Simulation summary

## tetragonal ZrTi2V (P4/mmm, tetragonal)
r²SCAN results
remark: metallic, and in good metals electrons carry most of the heat
bulk over shear modulus: 2.18
longitudinal sound speed: 5.63 km/s
transverse sound speed: 3.00 km/s
mean sound speed: 3.35 km/s
Debye temperature: 379 K
minimum lattice thermal conductivity: 0.93 W/(m K)

## CsK2Au3Bi2 (R-3m)
r²SCAN+rVV10 results
nearest neighbours (Au–Bi): 2.76 Å
nearest neighbours (K–K): 3.40 Å
nearest neighbours (Cs–Bi): 3.99 Å

## cubic Rb2NiBr6 (Fm-3m, cubic)
r²SCAN+U+rVV10 results
nearest neighbours (Ni–Br): 2.44 Å
nearest neighbours (Rb–Br): 3.59 Å

## monoclinic MoICl3 (Cc, monoclinic)
r²SCAN+U+rVV10 results
mean Bader basin volume (Mo): 14.0 Å³
mean Bader basin volume (I): 38.1 Å³
mean Bader basin volume (Cl): 27.8 Å³